Simulation summary

At the r2SCAN+rVV10 level, ferroelectric t-BaTiO₃(001) (P4mm) between (001)-oriented platinum plates with no voltage across them (17 cation planes thick, ending in BaO, at -1% biaxial strain, fcc Pt strained to fit the film, abrupt single-domain model, at the interface that the polarization points away from) (remark: not checked against measurements) shows an areal density of contacts from the film's O to the electrode's Pt of 6.5 per nm², a shortest length of contacts from the film's O to the electrode's Pt of 2.08 Å, a mean length of contacts from the film's O to the electrode's Pt of 2.08 Å, an areal density of contacts from the film's Ba to the electrode's Pt of 32.4 per nm², a shortest length of contacts from the film's Ba to the electrode's Pt of 2.92 Å and a mean length of contacts from the film's Ba to the electrode's Pt of 3.56 Å.